crystal	space group	system	method	remark	result
bcc tungsten (110) junction containing 12.3 chlorine atoms per square nanometre at the interface	-	bottom-to-top order, close-packed directions parallel	LAK + Landauer transport	the same calculation in r2SCAN missed its lab check on sharp joins of pure metals; an idealized interface; a lower structure may exist	specific resistance (resistance × area) 128 fΩ m²; average electron reflection coefficient 98.9 %; area-normalised Landauer conductance, G/A 0.007710 ×10¹⁵ S/m²
surface step Al(acac)Cl₂(ads) → Al(acac)Cl(ads) + Cl(ads) on Al₃Sc(111) (Al/Sc termination)	-	acac: acetylacetonate	r2SCAN+rVV10//rev-vdW-DF2	the same calculation in rev-vdW-DF2 missed its lab check	forward activation barrier from the adsorbed reactant 0.41 eV; ETS relative to the gas-phase reactant -1.51 eV
gas-phase reaction AlF2I → AlF2 + I	-	-	a collision-limit estimate on r2SCAN-D4//PBE0-D3(BJ) with Lindemann falloff	not checked against measurements	common logarithm of an upper bound to k in s⁻¹ at 300 °C, N₂ bath gas at 100 Pa -16.8
8-formula-unit SrTiO₃ perovskite supercell with 4 Ba substituted for Sr	-	one quasi-random cell, (001) film at +1% biaxial strain, space group Ama2	DD-PBE0 on r2SCAN+rVV10 geometries	not checked against measurements; for one orientation of the dopants	theoretical electronic band gap 3.60 eV
amorphous In-Ga-Zn-O (In:Ga:Zn = 2:1:2)	-	O atom (bonded to 3 In; 3.28 Å from the defect) at an O vacancy holding two H (charge +2; as one H on metal and a hydroxyl; the missing O was bonded to 2 In, 1 Ga and 1 Zn; nearest metals Zn at 1.9 Å, In at 2.2 Å, Ga at 2.4 Å, In at 2.6 Å and Zn at 3.2 Å)	HSE06 on r2SCAN geometries	such values missed their lab check; a learned potential made the glass	¹⁷O quadrupole coupling C_Q (eQV_zz/h) 5.35 MHz
amorphous-phase InGaZnO₄	-	O atom (bonded to 3 Ga; 3.67 Å from the defect) at an O vacancy holding one H (charge -1; as H on metal; the missing O was bonded to 1 In, 2 Ga and 1 Zn; nearest metals Ga at 1.8 Å, Ga at 2.1 Å, In at 2.3 Å, Zn at 2.4 Å and In at 3.7 Å)	r2SCAN	not checked against measurements; a learned potential made the glass; metals trap two of the electrons, and in HSE06 such forms are almost never as stable as charge +1; without the cell's charged background, about 0.2 eV higher per unit of positive charge; with the core hole its sign may differ	initial-state chemical shift of the O 1s binding energy from its mean in the defect-free film 0.38 eV; initial-state chemical shift of the O 1s XPS binding energy from the same atom's defect-free value -0.08 eV
a-Si₃N₄ slab terminated by NH₂ (4.3 nm⁻²) and NH (4.3 nm⁻²)	-	reaction C6H4N3* + H* → benzotriazole at a full inhibitor layer of benzotriazole (bound by benzotriazole + NH2* → C6H4N3* + NH3; 3.4 per nm²), supercell area of 1.16 nm²	transition-state theory on rev-vdW-DF2//r2SCAN+rVV10	r2SCAN+rVV10 missed its lab check on layers' densities and losses; its edge-sharing tetrahedra may be unusually reactive; one patch of a glass that a learned potential made; the products lie above the transition state; the saddle may be that of another motion; the slab has a lower form	Arrhenius activation energy for the forward reaction (250 °C) 3.00 eV; log10 of the forward rate coefficient in s⁻¹ at 250 °C -15.3; decadic logarithm of the reverse reaction rate constant, k in s⁻¹, at 250 °C 12.7
alpha-quartz silica	P3₂21	Siᵢ, lowest formation energy configuration for each q	r2SCAN	a doubtful state; depends on the cell's size; not checked against measurements	pressure coefficient of ε(+4/+2) − EV 57 meV/GPa; pressure derivative of the (+4/+2) level depth below the conduction-band minimum 36 meV/GPa
short-circuited SrMoO₃/PbTiO₃/SrMoO₃ (001) capacitor with a tetragonal P4mm film and MoO₂-terminated electrodes	-	17 cation layers, PbO-terminated, cubic perovskite SrMoO₃ strained to match the film, abrupt interfaces, single domain	spin-polarized r2SCAN+rVV10 on geometries relaxed without spin	the same calculation in r2SCAN+rVV10 missed its lab check; sensitive to the k-mesh; carriers spilled into the film in r2SCAN+rVV10, so barriers and fields reflect a pinned band edge, not the interface; includes any change in the interface's bonding	change in electron Schottky barrier height on polarization reversal (P away from minus toward the electrode) 0.95 eV
substitutional O at a site 2.2 Å below the Rh(111) surface	-	optimized geometry has O off its nominal site	rev-vdW-DF2	-	height of O relative to the top atomic plane of the clean surface -0.92 Å; off-center displacement of O 1.24 Å; r(O–nearest Rh) 1.94 Å; partial charge on O from Bader analysis -0.73 e; maximum host-atom displacement Δr_max 0.13 Å
F at the bcc Mo Σ17 (530)[001] symmetric tilt grain boundary	-	Γ = 1/0.87 atoms/nm²	r2SCAN	only its sign was checked against measurements	effect of solute on work of separation, per solute atom, Rice-Wang (positive = cohesion-enhancing, negative = embrittling), ground-state solute site on either fracture surface -3.27 eV; change in work of separation per unit area (solute at its most stable site on either fracture surface) -0.60 J/m^2
SiH2 adsorbed on bare NiSi(010), in the setting Pnma, whose b is the shortest axis	-	coverage 0.89 per nm², intact	r2SCAN+rVV10	the thin slab distorts; the surface is metastable, as it has a lower form; at best metastable, as a reacted form is lower in r2SCAN+rVV10; a bond of the surface opens	E_def(surface) 1.24 eV; energy cost of distorting the adsorbate from its free geometry to its adsorbed geometry 0.17 eV; interaction energy of the strained adsorbate and surface in the distortion/interaction analysis -5.51 eV; nonlocal vdW term of the adsorption energy -0.21 eV; ΔZPE_ads 0.14 eV; highest harmonic vibrational frequency of the adsorbate 2152 cm⁻¹
AlMo₃	Pm3̄n	isolated 0.68 nm thick (100) slab, 5 atomic layers thick, with two Al/Mo-terminated surfaces	RPBE on rescaled r2SCAN geometries	this method missed its lab check on elements' work functions	electron work function 4.46 eV
α-phase Al₂O₃(0001) surface after hydroxylation, with an areal density of bridging OH of 15.3 nm⁻²	-	reaction O-H* + O-SiH2I* → (O)2SiH2* + HI (later ligand exchange; following O-H* + SiH2I2 → O-SiH2I* + HI; the grafted Si is bonded to one O of the surface), surface supercell of 1.37 nm²	r2SCAN+rVV10	other bonds change too	interatomic distance of the newly created Si-O bond in the reaction product 1.65 Å
H-transfer step from adsorbed CCHCH₂CCCH₂CH₂CHO to the Ir(211) surface, CCHCH₂CCCH₂CH₂CHO* → CCHCH₂CCCH₂CH₂CO* + H*	-	-	r2SCAN+rVV10//rev-vdW-DF2	the same calculation in rev-vdW-DF2 missed its lab check	forward activation barrier from the adsorbed reactant 0.35 eV
amorphous Ga2O3	-	O atom (bonded to 4 Ga; to 3 Ga without the defect; 3.78 Å from the defect) at interstitial H (charge -1; as a hydroxyl; nearest metals Ga at 2.2 Å, Ga at 2.7 Å, Ga at 3.0 Å, Ga at 3.2 Å and Ga at 3.3 Å)	r2SCAN	not checked against measurements; a learned potential made the glass; metals trap two of the electrons, and in HSE06 such forms are almost never as stable as charge +1; includes a lasting rearrangement of the glass; without the cell's charged background, about 0.2 eV higher per unit of positive charge; with the core hole its sign may differ	initial-state chemical shift of the O 1s binding energy from its mean in the defect-free film -0.84 eV; initial-state chemical shift of the O 1s XPS binding energy from the same atom's defect-free value -0.74 eV